Nb2Mn3Ir (C2) was studied in r2SCAN, where its Fermi-level density of states g(EF) in the presence of SOC equals 0.91 per eV per atom and its cohesive energy with SOC equals 5.07 eV per atom. ordered LaSn0.25Si0.75 (Cm) was studied in r2SCAN, where its Fermi-level density of states g(EF) in the presence of SOC equals 0.61 per eV per atom. Within r2SCAN, Pb2OsO6 (P21/c) is found to have a Fermi-level density of states g(EF) in the presence of SOC of 0.014 per eV per atom. Within r2SCAN, ZrFeIrIn (F-43m) is found to have a Fermi-level density of states g(EF) in the presence of SOC of 0.37 per eV per atom. Within r2SCAN, Rb2IrNb3O12 (R-3m) is found to have a Fermi-level density of states g(EF) in the presence of SOC of 0.14 per eV per atom. IrOF2 (Pca21) was studied in r2SCAN+rVV10, where its Fermi-level density of states g(EF) in the presence of SOC equals 0.21 per eV per atom. Within r2SCAN, BaLa2Pt (R3m) is found to have a Fermi-level density of states g(EF) in the presence of SOC of 0.83 per eV per atom. Na2Ti2Sb2O (I4/mmm) was studied in r2SCAN, where its Fermi-level density of states g(EF) in the presence of SOC equals 0.05 per eV per atom. Within r2SCAN+rVV10, K2SrZnBi2 (Pmc21) is found to have a Fermi-level density of states g(EF) in the presence of SOC of 0.006 per eV per atom. Within r2SCAN+rVV10, SrPtBi2 (Cmmm) is found to have a Fermi-level density of states g(EF) in the presence of SOC of 0.19 per eV per atom. YSc2IrO8 (Cmmm) was studied in r2SCAN, where its Fermi-level density of states g(EF) in the presence of SOC equals 0.16 per eV per atom. Within r2SCAN+rVV10, Y3ZrBi5 (P63/mcm) is found to have a Fermi-level density of states g(EF) in the presence of SOC of 0.30 per eV per atom.